First-principles data

monoclinic Pd₂Ca₂Ge (C2/c) by PBEsol -> calculated band-gap energy 0.0 eV
monoclinic Bi₂In₃Ba₂(100) surface (C2/m), 11.5 Å film by HSE12s -> near-Fermi-level density of states (DOS, window half-width ≈ 0.2 eV) 0.454 states/eV per atom